First-principles data

When an O atom (bonded to 2 Ga and 1 Zn; 3.07 Å from the defect) (the higher in shift of 2 such) at an O vacancy holding one H (charge +1; as H on metal; the missing O was bonded to 1 In and 2 Ga; nearest metals Ga at 1.8 Å, In at 2.2 Å, Ga at 2.9 Å, Ga at 3.4 Å and Ga at 3.6 Å) in a-InGaZnO (In:Ga:Zn = 2:3:1) is calculated with r²SCAN (remark: not checked against measurements; a learned potential made the glass; includes a lasting rearrangement of the glass; without the cell's charged background, about 0.2 eV higher per unit of positive charge; with the core hole its sign may differ), the initial-state O 1s binding energy relative to the average for oxygen in the defect-free film is 0.16 eV and the initial-state oxygen 1s core-electron binding energy minus that of the same atom without the defect is 0.08 eV. When the Ni–Bi pair (neutral atoms, isolated) (lowest electronic state found, relative to the separate atoms) is calculated with scalar-relativistic Hartree-Fock (remark: not checked against measurements; lacks spin-orbit coupling, which matters here), the energy relative to the separated atoms at R = 1 Å is 203.7 eV, the energy relative to the separated atoms at R = 1.1 Å is 130.4 eV, the energy relative to the separated atoms at R = 1.2 Å is 84.25 eV, the energy relative to the separated atoms at R = 1.3 Å is 55.46 eV, the energy relative to the separated atoms at R = 1.4 Å is 37.24 eV and the energy relative to the separated atoms at R = 1.5 Å is 25.09 eV.